Calculations on Pt₄Sc₂YLaMg₂ (C222, #21) with r2SCAN yield an average distance from Y to its 8 nearest neighbors of 3.246 Å.